DFT results

* amorphous SiO2 with 4.1 OH per nm², MoO2Cl2 adsorbed on a full inhibitor layer of trimethoxy(phenyl)silane (bound by SiPh(OMe)3 + H* → SiC8H11O2* + CH4O; 2.1 per nm²), 1.45 nm² cell: transition-state theory on HSE06-D3(BJ)//r2SCAN+rVV10 (remark: not checked against measurements; one patch of a glass that a learned potential made; the slab has a lower form; with estimated vibrations) Arrhenius activation energy of molecular desorption (400 °C) 0.66 eV, log10 of the rate constant of molecular desorption in s⁻¹ (250 °C) 11.5, log10 of the rate constant of molecular desorption in s⁻¹ (400 °C) 13.0
* gas-phase reaction GeH3F → GeH2F + H: a collision-limit estimate on ωB97M-V//PBE0-D3(BJ) (remark: not checked against measurements) log10 of an upper bound on the high-pressure rate constant in s⁻¹ (200 °C) -21.3, log10 of an upper bound on the high-pressure rate constant in s⁻¹ (300 °C) -14.6, log10 of an upper bound on the high-pressure rate constant in s⁻¹ (400 °C) -9.8
* non-crystalline InGaZnO4, O atom (bonded to 1 In and 2 Ga; 3.79 Å from the defect) at an O vacancy (charge 0; the missing O was bonded to 3 In and 1 Ga; nearest metals Ga at 1.8 Å, In at 2.0 Å, In at 2.3 Å, In at 2.6 Å and Ga at 3.6 Å): r²SCAN (remark: such values missed their lab check; a learned potential made the glass; it may ionize in a larger cell) quadrupole coupling C_Q of ¹⁷O 5.43 MHz, field-gradient asymmetry η 0.34
* zinc-blende GaP (F-43m), interstitial As, in the lowest form on its migration path: HSE06 (remark: a rival form or path lies close; not checked against measurements) lowest principal value of the elastic dipole (positive if it expands the crystal) (charge -1, Fermi level at the valence band top) 10.4 eV, middle principal value of the elastic dipole (positive if it expands the crystal) (charge -1, Fermi level at the valence band top) 13.5 eV, highest principal value of the elastic dipole (positive if it expands the crystal) (charge -1, Fermi level at the valence band top) 20.5 eV